Computed values

1. a-SiO₂ with a surface OH coverage of 4.1 per nm², tricarbonyl(cycloheptatriene)molybdenum adsorbed on a full inhibitor layer of bis(dimethylamino)dimethylsilane (bound by SiMe2(NMe2)2 + H* → SiC4H12N* + C2H7N; 2.1 per nm²), 1.45 nm² of surface per supercell: transition-state theory on r²SCAN+rVV10 (remark: not checked against measurements; one patch of a glass that a learned potential made; the slab has a lower form; with estimated vibrations) Arrhenius activation energy of molecular desorption at 250 °C 0.73 eV, log10 of the desorption prefactor of the molecularly adsorbed species in s⁻¹ at 250 °C 17.9, log10(k_des/s⁻¹) for molecular desorption at 150 °C 9.2, log10(k_des/s⁻¹) for molecular desorption at 250 °C 10.9, log10(k_des/s⁻¹) for molecular desorption at 350 °C 12.0
2. amorphous Al₂O₃ film between (0001)-oriented ruthenium electrodes, O atom (bonded to 2 Al at 1.74 to 1.79 Å and 1 Ru at 2.11 Å; 2.1 Å into the amorphous Al2O3 from the electrode's outer plane) in a stack: r²SCAN ΔSCF (remark: atoms' shifts narrowly missed their lab check; one small model of the interface; the stack has a lower, rebuilt form; the oxide's binding energies are probably too high) BE(O 1s) from the Fermi level after calibration against a single measured line 530.49 eV
3. amorphous InGaZnO4 of low density (5.24 g/cm³), Zn atom (bonded to 4 O; to 5 O without the defect; 2.65 Å from the defect) at an O vacancy holding one H (charge +1; as H on metal; the missing O was bonded to 2 Ga and 1 Zn; nearest metals Ga at 1.9 Å, Zn at 2.7 Å, Ga at 3.1 Å, Zn at 3.2 Å and Ga at 3.3 Å): LAK on r²SCAN geometries (remark: such values missed their lab check; a learned potential made the glass) ⁶⁷Zn C_Q 16.1 MHz
4. the bcc Mo(001) / 28.5 O atoms per nm² / bcc Mo(001) junction, listed from the bottom up, close-packed rows parallel: r2SCAN (remark: this method missed its lab check; an idealized interface; a lower structure may exist) interface-stack work of separation, weakest plane 1.59 J/m²
5. free-standing HfO₂ slab (parent phase: polar orthorhombic Pca21, orientation: (101), cation layers: 8), polar axis: c, biaxial strain: -3%, adsorbates: none, face labels: by as-cut polarization: r²SCAN+rVV10 (remark: not checked against measurements; the film left that phase as it relaxed, and what it became depends on the search) slab excess energy over the equally strained bulk, divided by the combined area of both faces 2.186 J/m², energy relative to the unstrained bulk monoclinic (P21/c) phase 712.6 meV per cation, vacuum level of the positively polarized surface relative to the negatively polarized surface 0.00 eV
6. Sn_6 on Ru(0001)-(2×2)-O (0.25 ML, hcp sites), unreacted with the surface: RPBE (remark: the same calculation in r2SCAN+rVV10 missed its lab check; a larger cell may hold a lower, longer shape) energy of the heaped or upright form less the flat-lying form 0.73 eV